DFT results

compound & symmetry & system & method & result \\
\hline
OsZn₈Ge₇As₁₂P₄ & P1 & - & r2SCAN & incompressibility 75 GPa \\
BiCoO(AsO₄) & P1̄ & - & r2SCANh & calculated band gap Eg 3.5 eV \\
CdAl₄Sb₄S & I4̄ & - & HSE06+D3 & calculated minimum direct band gap 1.93 eV; calculated band gap with SOC 1.72 eV; density ρ 4.58 g/cc; formation energy with respect to competing phases 89 meV/atom \\
Ni₅Cu₄ intermetallic & I4/mmm & (301) face & the study of adsorption in BEEF-vdW (on RPBE's structures) & BEEF-vdW ensemble spread in ΔE_ads(COOH) 0.21 eV; BEEF-vdW ensemble uncertainty in the adsorption energy difference between COOH and HCOO 0.17 eV; BEEF-vdW ensemble spread in ΔE_ads(HCOO) 0.26 eV \\